Computed values

Q: What does HSE06 give for Ir on Al's site in zinc-blende AlP in F-43m?
A: The distance from the Ir atom to its nearest neighbour, P (charge +2) is 2.27 Å, the displacement of the Ir atom from the lattice site (charge +2) is 0.05 Å, the distance from the Ir atom to its nearest neighbour, P (charge +1) is 2.29 Å, the displacement of the Ir atom from the lattice site (charge +1) is 0.06 Å, the distance from the Ir atom to its nearest neighbour, P (charge 0) is 2.29 Å and the displacement of the Ir atom from the lattice site (charge 0) is 0.21 Å.